Computed values

- InGaZnO₄ with an amorphous structure, Ga atom (neighbours O at 1.89, 1.94, 1.97 and 2.00 Å; H at 1.59 Å; nearest metal Ga at 2.79 Å; 1.59 Å from the defect) at interstitial H (charge -1; as H on metal; nearest metals Ga at 1.6 Å, Zn at 1.8 Å, Ga at 2.9 Å, In at 3.0 Å and Ga at 3.2 Å): DFT-r2SCAN (remark: not checked against measurements; a learned potential made the glass; usually not the lowest form at this charge; without the cell's charged background, about 0.2 eV higher per unit of positive charge; with the core hole its sign may differ) initial-state Ga 1s core-level shift (CLS) from the mean Ga binding energy in the defect-free film 0.07 eV, ΔE_B(Ga 1s, initial state) with respect to the same site in the defect-free cell -0.56 eV
- a-In–Ga–Zn–O with cation ratio In:Ga:Zn = 1:3:2, Ga atom (bonded to 4 O; 3.63 Å from the defect) at an O vacancy (charge 0; the missing O was bonded to 1 In, 1 Ga and 2 Zn; nearest metals Ga at 1.4 Å, Zn at 1.4 Å, In at 2.5 Å, Zn at 2.7 Å and Zn at 3.4 Å): DFT-r2SCAN (remark: not checked against measurements; a learned potential made the glass; with the core hole its sign may differ) initial-state Ga 1s core-level shift (CLS) from the mean Ga binding energy in the defect-free film 0.02 eV, ΔE_B(Ga 1s, initial state) with respect to the same site in the defect-free cell -0.04 eV
- amorphous In-Ga-Zn oxide (In:Ga:Zn = 2:3:1), Ga atom (bonded to 5 O; 2.54 Å from the defect) at interstitial H (charge +1; as a hydroxyl; nearest metals Ga at 2.4 Å, Ga at 2.5 Å, Ga at 2.8 Å, Ga at 2.8 Å and In at 3.2 Å): DFT-r2SCAN (remark: not checked against measurements; a learned potential made the glass; without the cell's charged background, about 0.2 eV higher per unit of positive charge; with the core hole its sign may differ) initial-state Ga 1s core-level shift (CLS) from the mean Ga binding energy in the defect-free film 0.53 eV, ΔE_B(Ga 1s, initial state) with respect to the same site in the defect-free cell 0.12 eV
- amorphous oxide of Ga and Zn in the atomic ratio 2:1, Ga atom (bonded to 4 O; 3.26 Å from the defect) at an O vacancy holding one H (charge +1; as H on metal; the missing O was bonded to 3 Ga; nearest metals Ga at 1.8 Å, Ga at 2.0 Å, Ga at 2.3 Å, Zn at 3.2 Å and Ga at 3.3 Å): DFT-r2SCAN (remark: not checked against measurements; a learned potential made the glass; without the cell's charged background, about 0.2 eV higher per unit of positive charge; with the core hole its sign may differ) initial-state Ga 1s core-level shift (CLS) from the mean Ga binding energy in the defect-free film 0.08 eV, ΔE_B(Ga 1s, initial state) with respect to the same site in the defect-free cell 0.33 eV